First-principles data

Crystal & System & Method & Mean Born dynamical charge of Sc [e] & Mean Born dynamical charge of Hf [e] & Mean Born dynamical charge of Zr [e] & Mean Born dynamical charge of O [e] \\
\hline
polar orthorhombic Hf0.5Zr0.5O2 (space group 29) with cation-site Sc at 6.25% and compensating O vacancies on 1.56% of the O sublattice & (001)-oriented film at -2% biaxial strain, single Hf15Zr15Sc2O63 special quasirandom structure & r2SCAN+rVV10 & 3.93 & 5.22 & 5.32 & -2.63 \\